First-principles data

W₂Co₅Ir₅ in Pmmm (superlattice with 1/1 periodicity) was studied in PBEsol, where its mean Co–neighbor distance (12 nearest neighbors) equals 2.617 Å.

Within PBEsol, Fe3Co3Pt2 in P21/m (2 + 2 superlattice) is found to have a mean Co–neighbor distance (12 nearest neighbors) of 2.557 Å and a mean Fe–neighbor distance (12 nearest neighbors) of 2.579 Å.

Within PBEsol, FeCo₂Ni₂Pt in Cm (superlattice with 2/2 periodicity) is found to have a mean Co–neighbor distance (12 nearest neighbors) of 2.518 Å and a mean Ni–neighbor distance (12 nearest neighbors) of 2.526 Å.

V2Ru2CoNiPt2 in Pmmm (2 + 2 superlattice) was studied in r²SCAN, where its mean Co–neighbor distance (12 nearest neighbors) equals 2.630 Å.

Co3Ni3Cu2 in Pmm2 (1 + 1 superlattice) was studied in PBEsol, where its mean Co–neighbor distance (12 nearest neighbors) equals 2.465 Å.

Within PBEsol, CoNiCuSn in Amm2 (superlattice with 1/1 periodicity) is found to have a mean Co–neighbor distance (12 nearest neighbors) of 2.613 Å.

Within PBEsol, CoFe₃PdNi in Pm is found to have a mean Co–neighbor distance (12 nearest neighbors) of 2.525 Å.

Within r²SCAN, W₂CoIr in Pmma (superlattice with 2/2 periodicity) is found to have a mean Co–neighbor distance (12 nearest neighbors) of 2.675 Å.

Within r²SCAN, Cr₂Ir₂CoNi in P1̄ (superlattice with 2/2 periodicity) is found to have a mean Co–neighbor distance (12 nearest neighbors) of 2.549 Å.